Calculated properties

hexagonal intermetallic BaZnGa (P6$_3$/mmc, no. 194) | HISS | DOS near E$_F$ (about ±0.4 eV): 0.702 states/eV per atom